DFT results

Crystal & Space group & Functional & Remark & Undoped Seebeck coefficient along the best-conducting direction at 300 K [μV/K] & Undoped Seebeck coefficient along the best-conducting direction at 600 K [μV/K] & Undoped Seebeck coefficient along the best-conducting direction at 900 K [μV/K] & Intrinsic thermopower along the second most conductive direction at 300 K [μV/K] & Intrinsic thermopower along the second most conductive direction at 600 K [μV/K] & Intrinsic thermopower along the second most conductive direction at 900 K [μV/K] \\
\hline
YLa$_5$N$_6$ & C2/m & r²SCAN with spin–orbit coupling & The undoped crystal's own electrons and holes change the coefficient by 10 μV/K or more up to 10¹⁸ per cm³ at 300 K, up to 10²⁰ at 600 K and up to 10²⁰ at 900 K, and the second set's often at heavier doping and lower temperature too. Those values, of which some even have their sign reversed, hang on the gap, and on giving electrons and holes the same relaxation time. r2SCAN usually makes a gap too narrow. HSE06 gives these bands a gap of 0.74 eV & -54 & -41 & -43 & -376 & -205 & -160 \\